Simulation summary

formula & space group & system & method & result & experiment \\
\hline
mercury aluminum fluoride (HgAl2F6) & #227 & - & r2SCAN+rVV10 & density 5.32 g/cm³; energy above competing phases 83 meV/atom; cohesive energy 4.90 eV/atom & - \\
BiCl3Lu2O3 & #11 & - & PBE0 & net moment 0.00 μB/atom & - \\
GeSeY2 & #166 & - & HSE06 & net moment 0.00 μB/atom & - \\
orthorhombic BiO4Ta & - & - & r²SCAN & density 9.06 g/cm³; energy above competing phases -32 meV/atom; cohesive energy 6.03 eV/atom & BiO4Ta (phase not stated): density = 9.149 g/cm³ (from XRD lattice parameters) \\
GeMoSi(001) surface & #129 & slab: large & r²SCAN & adsorption energy of H by r2SCAN -0.11 eV; adsorption energy of Cl by r2SCAN -0.78 eV; adsorption energy of H less that of Cl by r2SCAN 0.67 eV & - \\
rock-salt EuO & - & - & r²SCAN & density 8.68 g/cm³; energy above competing phases -105 meV/atom; cohesive energy 5.54 eV/atom; states at Fermi level 0.47 per eV per atom & density = 8.16 g/cm³ \\
BiNaSTe & #216 & - & r2SCAN+rVV10 & density 5.94 g/cm³; energy above competing phases 27 meV/atom; cohesive energy 3.06 eV/atom & - \\
vanadium tungsten tin arsenide (V3W13SnAs) & #99 & - & r²SCAN & elongation of the equilibrium shape 1; share of the equilibrium shape on its main form of face 69 % & - \\